First-principles data

Compound & Space group & Method & Incompressibility [GPa] & measured \\
\hline
intermetallic VWMo & I4mm & DFT-r2SCAN & 265 & - \\
Sc$_{2}$PTe & R$\bar{3}$m & DFT-r2SCAN & 84 & - \\
silver manganese oxide (AgMn$_{3}$O$_{8}$) & C2/m & r2SCAN+U & 66 & - \\
intermetallic ScPt$_{2}$Au & P4/mmm & DFT-r2SCAN & 197 & - \\
BaRu(BO$_{3}$)$_{2}$ & R$\bar{3}$c & DFT-r2SCAN & 109 & - \\
Rb$_{2}$BaPt$_{2}$(CN)$_{8}$ & P4/mmm & DFT-r2SCAN & 23 & - \\
intermetallic Ta$_{5}$Nb$_{7}$ & Cmmm & DFT-r2SCAN & 187 & - \\
NiInF6 & P-1 & r2SCAN+U & 39 & - \\
intermetallic SrPd$_{2}$Al$_{2}$ & P4/nmm & DFT-r2SCAN & 86 & - \\
Sr$_{3}$O$_{2}$(AsO$_{4}$) & Cmc2$_{1}$ & DFT-r2SCAN & 62 & - \\
scandium iridium silicide (Sc$_{2}$Ir$_{3}$Si) & R$\bar{3}$m & DFT-r2SCAN & 212 & - \\
intermetallic Ta$_{4}$Cu$_{3}$ & P6/mmm & DFT-r2SCAN & 201 & - \\
Cd2OS & Cmc21 & DFT-r2SCAN & 80 & - \\
CaGeO$_{3}$ garnet & - & DFT-r2SCAN & 129 & bulk modulus 124 GPa (garnet) \\
C$_{13}$H$_{10}$BrNO$_{2}$ & P$\bar{1}$ & r2SCAN+rVV10 & 12 & - \\
Ba2TaMoO6 & Fm-3m & r2SCAN+U & 169 & - \\